Simulation summary

## H2 adsorbed on Ru(0001), with a quarter layer of O in hcp hollows (2×2), coverage 0.99 per nm², intact
RPBE results
remark: partly dissociated, with a bond stretched by over 18%
shortest bond from adsorbate H to surface Ru: 1.78 Å